[r2SCAN meta-GGA] substitutional As on the Ga site near the As-terminated In0.5Ga0.5As(001) surface covered with Al2O3, 2.3 Å into the In0.5Ga0.5As from interface 1, the upper As-terminated (001) face of In0.5Ga0.5As against Al2O3 (remark: one site in one model; the same calculation in HSE06 missed its lab check): +1/0 trap level above the In0.5Ga0.5As valence band edge = 0.02 eV